When Al_{Si} in Ag₂CdSiTeSe₃ [Cm, monoclinic] (in the growth that favours it most) is calculated with r2SCAN+rVV10 with HSE06 band edges, the formation energy (E_F = E_g/2) is 0.18 eV.
We ran r2SCAN+rVV10 with HSE06 band edges on S vacancy in AlPS4 [P-42c] and found that its number of unpaired electrons per defect of charge +1 is 1, its number of unpaired electrons per defect of charge 0 is 0.00 and its number of unpaired electrons per defect of charge -2 is 0.00.